Computed values

According to DFT-r2SCAN, Ba2BiNbO6 (C2/m) has a hole mass 6° off the c-axis of 0.38 m_0, a hole eff. mass (6° from bc-plane normal) of 0.43 m_0 and a m_h* along b of 0.49 m_0.
At the DFT-r2SCAN level, VAg3Cl2F6 (#12) shows a m_h* along b of 0.89 m_0, a hole effective mass at 22° from [101] of 1.2 m_0 and a hole effective mass at 29° from [10−1] of 1.9 m_0.
At the r²SCAN+rVV10 level, BeTlRbCl4 (#11) shows a m_h* along b of 1.2 m_0, a hole effective mass at 2° from [101] of 1.7 m_0 and a hole effective mass at 21° from [10−1] of 28 m_0.
According to DFT-r2SCAN, Mo2Hg2O7 (#13) has a m_h* along b of 1.2 m_0, a m_h* (20° from a) of 4.4 m_0 and a m_h at 20° to the (001) plane normal of 9.7 m_0.
At the DFT-r2SCAN level, KErMo2O8 (Pbcn) shows a m_h* along c of 2.2 m_0 and a hole effective mass along the a axis of 2.6 m_0.
According to r²SCAN+rVV10, C6H14O9 (#15) has a hole mass 15° off the c-axis of 4.1 m_0, a hole eff. mass (15° from bc-plane normal) of 6.3 m_0 and a m_h* along b of 13 m_0.
At the DFT-r2SCAN level, TmBi2O4Br (P4/mmm) shows an in-plane (ab) hole effective mass of 1.0 m_0 and a m_h* along c of 0.82 m_0.
According to DFT-r2SCAN, GaSrO2Cl (#12) has a m_h* along b of 2.0 m_0 and a hole effective mass along the a axis of 16 m_0.